{"compound": "4H-SiC", "system": "substitutional vanadium impurity at the Si site complexed with a C-on-Si antisite, 4H polytype, charge -1, spin 1, on the quasi-cubic site of Si and the quasi-cubic site of Si, about C1 symmetry, nucleus: V with 4 C at 2.01 to 2.05 Å, part of the defect and with the most spin", "method": "HSE06", "remark": "transition-metal guests' couplings missed their lab check; the orbital term is left out, and may be large", "⁵¹V HFC tensor eigenvalue with the smallest absolute value [MHz]": -51.5, "intermediate-magnitude principal value of the ⁵¹V hyperfine tensor [MHz]": -69.5, "⁵¹V principal hyperfine parameter A_ii of greatest magnitude [MHz]": -78.8, "isotropic hyperfine coupling of vanadium-51 due to core polarisation [MHz]": -231}